Simulation summary

ilmenite-type ZnSnO3 [R-3] (face: (1 1 0)) was studied in a search for surface states (r2SCAN), where its calculated combined extension of occupied and unoccupied surface states into the gap equals 0.75 eV, its calculated extension of filled surface states into the gap from the valence band edge equals 0.75 eV and its calculated in-gap extent of unoccupied surface states below the bulk CBM equals 0.00 eV.

Within a search for surface states (r2SCAN), Zn2SiO4-III [Pnma] (face: (1 0 0), atoms: as cut) is found to have a calculated combined extension of occupied and unoccupied surface states into the gap of 1.08 eV, a calculated extension of filled surface states into the gap from the valence band edge of 0.52 eV and a calculated in-gap extent of unoccupied surface states below the bulk CBM of 0.56 eV.